First-principles data

Crystal  Space group  Functional  Largest persistent d-electron local moment in the paramagnet [μ_B]  Maximum short-time (τ = 0) d-shell moment [μ_B]
tetragonal Al2CuIr2CrZr2  P-4m2  PBEsol+DMFT  2.878  3.261